DFT results

According to r²SCAN, the (110) surface of BeGeN2 in I-42d (7.4 Å film) has an electron affinity (EA) of 3.92 eV.

At the HSE06@PBE level, a sheet of Ga4Se3S in Cm (1 layer) (remark: doubtful) shows an electron affinity (EA) of 3.46 eV.

At the HSE level, the (100) surface of AgCuAl2Te4 in I-42m (15.2 Å film) shows an electron affinity (EA) of 4.34 eV.

At the HSE level, the (001) strontium monofluorophosphate surface in P2_1/c, no. 14 (3.4 Å film) shows an electron affinity (EA) of 1.46 eV.

At the HSE12s level, a 2D sheet of arsenic(III) oxide in C2, no. 5 (4 layers) shows an electron affinity (EA) of 1.86 eV.

At the HSE level, the (100) FrNa2SbS4 surface in I-42m, no. 121 (7.3 Å film) shows an electron affinity (EA) of 3.01 eV.

According to GGA-PBEsol, the (100) surface of Al2PAs in Pca21 (10.2 Å film) has an electron affinity (EA) of 4.30 eV.

At the HISS level, the (100) Ga2AsSb surface in Pmn2_1, no. 31 (6.2 Å film) shows an electron affinity (EA) of 4.55 eV.

At the HSE level, the (11-20) Cd4HgSTe4 surface in R3m, no. 160 (6.8 Å film) shows an electron affinity (EA) of 3.70 eV.

At the GGA-PBEsol level, the (010) Cd4HgSeTe4 surface in Imm2, no. 44 (11.4 Å film) shows an electron affinity (EA) of 4.40 eV.

According to HSE, the (001) trirutile Cr2TeO6 surface (4.6 Å film) has an electron affinity (EA) of 3.17 eV.

At the GGA-PBEsol level, the (11-20) surface of K2PbSnAs2 in P3m1 (6.3 Å film) shows an electron affinity (EA) of 2.87 eV.